compound	symmetry	case	functional	remark	γ_surf [J m⁻²]
Li4SrBi2	R-3m	(11-20) surface, 4.8 Å film	HSE06	-	0.5
BaSrPtGe	R3m	(11-20) surface, 4.4 Å film	SevenNet-l3i5 (machine-learned potential)	-	0.4
Hf1 Mg1 Sc1 (100) surface	P4/nmm, tetragonal	7.9 Å thin film	PET-OMat-S (machine-learned potential)	-	1.2
Al1 Ga4 In1 (110) surface	C2/m, monoclinic	11.8 Å thin film	PBEsol	-	0.7
O2 Sc4 Sn3 Y2 (101) surface	I4/mmm, tetragonal	12.8 Å thin film	r²SCAN+D3(BJ)	-	1.4
cristobalite-type GeO2 (100) surface	P41212, tetragonal	7.5 Å thin film	TM	doubtful: it includes the strain energy of another functional's geometry	0.3
Au1 Ba1 Sb1 Se3 (010) surface	P21/m, monoclinic	8.1 Å thin film	r²SCAN+SOC	doubtful: it includes the strain energy of another functional's geometry	0.1
Ir4 Nb3 Zn1 (110) surface	P4/mmm, tetragonal	10.1 Å thin film	r²SCAN+D3(BJ)-ATM	-	2.9
NbPt3	Pmmn	(100) surface, 6.8 Å film	r²SCAN+SOC	-	1.9
C2 O1 Ti3 (010) surface	C2/m, monoclinic	13.6 Å thin film	LDA	doubtful: it includes the strain energy of another functional's geometry	2.9
Ag1 Au2 Ca4 Pd1 (11-20) surface	R-3m, rhombohedral	5.0 Å thin film	PBEsol	-	0.6
Cu2 Mg4 Ni1 (0001) surface	R-3m, rhombohedral	21.0 Å thin film	HSE06	doubtful: it includes the strain energy of another functional's geometry	0.8
Ca1 H4 Pt1 (100) surface	Immm, orthorhombic	7.7 Å thin film	TM	doubtful: it includes the strain energy of another functional's geometry	0.7
In1 Np2 Pd2 (100) surface	P4/mbm, tetragonal	7.5 Å thin film	PET-OMat-S (machine-learned potential)	not the ground state	1.2
Ir3 Rh1 (0001) surface	P63/mmc, hexagonal	4.4 Å thin film	PBEsol	-	2.6
Cu2 Sc3 (101) surface	P4/mmm, tetragonal	12.6 Å thin film	PBEsol	-	1.6